Calculated properties

compound & functional & remark & hole barrier [eV] \\
\hline
largely disordered PbW/amorphous Al$_2$O$_3$ & r2SCAN with HSE06 band edges & a learned potential made the glass; doubtful & 4.368 \\
crystalline HfTl/amorphous Al$_2$O$_3$, with 2 O/nm² at the interface & r2SCAN with HSE06 band edges & a learned potential made the glass; doubtful & 4.362 \\
V3Pt on amorphous Al2O3 & r2SCAN with HSE06 band edges & a learned potential made the glass; doubtful & 4.043 \\
Zr$_3$Mo/amorphous Al$_2$O$_3$ & r2SCAN with HSE06 band edges & a learned potential made the glass; doubtful & 4.594 \\
fcc Pt(111)/rhombohedral Bi$_2$Se$_3$(0001) interface & r2SCAN+rVV10 with HSE06 band edges & this method failed a lab check: a barrier's change between two metals on one substrate & 0.85 \\
crystalline HfMoN$_2$/amorphous Al$_2$O$_3$, with 4.5 O/nm² at the interface & r2SCAN with HSE06 band edges & a learned potential made the glass; doubtful & 3.369 \\
Cd/amorphous SiO$_2$ & r2SCAN with HSE06 band edges & a learned potential made the glass; doubtful & 5.425 \\
crystalline MoC/amorphous ZrO$_2$ & r2SCAN with HSE06 band edges & a learned potential made the glass; doubtful & 4.00 \\
Ta$_3$Lu/amorphous HfO$_2$ & r2SCAN with HSE06 band edges & a learned potential made the glass; doubtful & 4.441 \\
amorphous Sc$_{0.9}$La$_{0.1}$O$_{0.91}$N$_{0.39}$ on GaN & r2SCAN with hybrid band edges & a learned potential made the glass & -0.368 \\
amorphous La0.7Ta0.3O1.8 on GaN & r2SCAN with hybrid band edges & a learned potential made the glass & 0.37 \\
amorphous Zr$_{0.7}$Al$_{0.3}$O$_{1.59}$N$_{0.18}$ on GaN & r2SCAN with hybrid band edges & a learned potential made the glass & 0.556 \\